DFT results

Within DFT (r2SCAN), orthorhombic molybdenum(VI) oxide is found to have an E_form of -2.04 eV per atom. In the lab, it shows a formation enthalpy of -745 kJ/mol (orthorhombic, 298 K).